Task: estimate the r²SCAN result for the complex formed by N substituting for O and N substituting for O (N_O–N_O) in rhombohedral LaAlO3 (charge +3, C1 symmetry, atom: the other of the defect's two N, with 1 N, 1 Al and 2 La as neighbours).
Answer: on-site IFC along the stiffest principal axis (rest of the lattice fixed) 87.1 eV/Å², second-largest eigenvalue of the single-atom Hessian (all other atoms frozen) 14.6 eV/Å² and on-site force constant along the softest direction (all other atoms fixed) 6.12 eV/Å²